First-principles data

Within PBEsol, triclinic BaSrCd$_{2}$As$_{4}$O$_{14}$ (P1) is found to have a ΔE$_{mix}$ vs. P-1 BaCdAs$_{2}$O$_{7}$ and P-1 SrCdAs$_{2}$O$_{7}$ of 4.079 meV/atom.